Computed values

[PBEsol] ordered Mg0.5Zn0.25Cd0.25S (space group I-4): m_e* = 0.21 m₀